Computed values

1. OsAl (Pm-3m), dissolved W, rich limits set by the pure elements or spontaneous vacancies, ignoring other compounds: DFT-r2SCAN (remark: this method missed its lab check; may not be converged with the cell's size; this route is in doubt) Q (V_Os mechanism, equilibrium, Os-rich, from the most stable site) 5.94 eV, Q (V_Os mechanism, equilibrium, Al-rich, from the most stable site) 3.28 eV